Calculated properties

When Ba2HgBiSb (space group P21/m) is calculated with DFT-r2SCAN, the average nearest-neighbor distance for bismuth atoms is 3.124 Å.